Q: What does DD-PBE0 on HSE06 geometries give for the (Li$_\text{Ga}$–Zn$_\text{Ga}$) defect complex in hexagonal gallium nitride (charge -1, spin 1, about Cs symmetry, nucleus: Ga with 4 N at 1.92 to 1.96 Å, 4.78 Å from the atom with the most spin, mean of 2 alike) (remark: the isotropic part lacks core polarization)?
A: The Fermi contact term for ⁶⁹Ga is -48.3 MHz and the Ga-69 dipolar hyperfine constant A$_{dip}$ (A∥ = A$_{iso}$ + 2A_dip) is -0.60 MHz.